Simulation summary

Calculations on one Kr atom in OSG network (SiCOH) of composition Si₃₀C₁₀O₅₅H₃₀ with a third as many CH3 groups as silicon atoms (in one cell's bottleneck window, ringed by 12 silicon and 12 oxygen atoms, centered 1.58 Å from the nearest atom of the unperturbed matrix, closest approach 2.65 Å between krypton and hydrogen) with transition-state theory on r2SCAN+rVV10 (remark: not checked against measurements; the glass is a bond-switching model; uncertain by an order of magnitude or more; a real film may be far more permeable) yield a decimal logarithm of the permeability P (mol m⁻¹ s⁻¹ Pa⁻¹) of that simulation cell in the dilute-gas limit at 25 °C of -24.8, a decimal logarithm of the permeability P (mol m⁻¹ s⁻¹ Pa⁻¹) of that simulation cell in the dilute-gas limit at 200 °C of -20.7 and a decimal logarithm of the permeability P (mol m⁻¹ s⁻¹ Pa⁻¹) of that simulation cell in the dilute-gas limit at 400 °C of -18.7.